First-principles data

- ferroelectric orthorhombic hafnium oxide, fluorine-magnesium pair (F(O)–Mg(Hf)), charge 0, spin 1/2, on the O site with 3 Hf at a mean 2.10 Å, about C1 symmetry, nucleus: F with 2 Hf at 2.10 to 2.22 Å and 1 Mg at 2.33 Å, part of the defect, 3.06 Å from the atom with the most spin: r2SCAN on HSE06 geometries (remark: this charge is never the stable one; the electron may be partly the host's own; in a test radical the isotropic part was over 25% off the all-electron value) a_iso(¹⁹F) -2.35 MHz, ¹⁹F axial hyperfine parameter (A∥ − a_iso)/2 3.69 MHz
- HZO (HfZrO4) (#7), fluorine-fluorine pair (F(O)–F(O)), polar orthorhombic phase, Hf and Zr in alternate (001) planes, charge +1, spin 1/2, on the O site with 1 Hf and 2 Zr at a mean 2.11 Å and the O site with 2 Hf and 1 Zr at a mean 2.11 Å, about C1 symmetry, nucleus: F with 2 Hf at 2.14 to 2.28 Å and 1 Zr at 2.33 Å, part of the defect, 2.33 Å from the atom with the most spin: PBEsol on HSE06 geometries (remark: this charge is never the stable one; in a test radical the isotropic part was over 25% off the all-electron value) a_iso(¹⁹F) 8.39 MHz, ¹⁹F axial hyperfine parameter (A∥ − a_iso)/2 2.05 MHz